With DFT-r2SCAN, we obtain for tetragonal Pt₇AlGe₂ (space group I4/mmm) a calculated VBM–CBM gap of 0.00 eV.

Calculations on orthorhombic RhPt₃ (space group Pmmn) with DFT-r2SCAN (remark: doubtful) yield a mean density of states in a window of roughly ±0.2 eV centred on EF of 0.965 states/eV per atom.

With AM05, we obtain for monoclinic Cd₆S₂SeTe₃ (space group Cm) a me* of 0.07 m_0.

With HSEsol, we obtain for hexagonal HfTiAsP (space group P6₃mc) an average volume per atom of 16.9 Å3/atom.